{"formula": "TiTa4N5", "sg": "P63/mmc", "xc": "DFT (r2SCAN)", "ρ [g/cc]": 13.32, "E_compound − E_competing phases [meV per atom]": 21, "cohesive energy [eV atom⁻¹]": 7.50, "electronic density of states at the Fermi level N(EF) [per eV per atom]": 0.12}
{"formula": "Hg6SiSe8", "sg": "P-42m", "xc": "r2SCAN+rVV10", "ρ [g/cc]": 7.32, "E_compound − E_competing phases [meV per atom]": 27, "cohesive energy [eV atom⁻¹]": 2.34}